Calculated properties

We ran DFT-PBE on GePbSe3 (R3m, #160) (remark: doubtful: it includes the strain energy of another functional's geometry) and found that its formation energy from the elements is -0.21 eV per atom. We ran rev-vdW-DF2 on Sb4SeTe5 (Cm, #8) and found that its formation energy from the elements is -0.10 eV per atom. We ran MACE-MPA-0 (machine-learned potential) on Sr2RuSnO6 (I4/m) and found that its formation energy from the elements is -2.10 eV per atom. When Ga7P3Sb4 (Imm2) is calculated with PBEsol+D3(BJ), the formation energy from the elements is -0.13 eV per atom.